Calculated properties

formula, symmetry, system, functional, result
trigonal ZnTiTeO₆, P3̄1c, -, r²SCAN, "rms displacement at 298 K (Zn, c) 0.093 Å; rms displacement at 298 K (Zn, perpendicular to c) 0.096 Å; rms displacement at 298 K (Ti, c) 0.096 Å; rms displacement at 298 K (Ti, perpendicular to c) 0.067 Å; rms displacement at 298 K (Te, c) 0.069 Å; rms displacement at 298 K (Te, perpendicular to c) 0.061 Å"
Rb2TcF6, P-3m1, at 300 K, r²SCAN, lattice thermal conductivity (a) 1.2 W/(m K); lattice thermal conductivity (b) 1.2 W/(m K); lattice thermal conductivity (c) 0.99 W/(m K)